r²SCAN+rVV10 gives MgInBi (#62) a density of states at the Fermi level of 0.19 per eV per atom.